Simulation summary

When diffusion of nitrogen-site carbon via nitrogen vacancies in disilicon dinitride oxide [Cmc21] (path: the lowest for long-range travel along one line, charge 0) is calculated with r2SCAN meta-GGA (remark: a rival form or path lies close; it may have changed its form; not checked against measurements), the activation energy for migration under +2% biaxial strain in the (001) plane is 4.872 eV.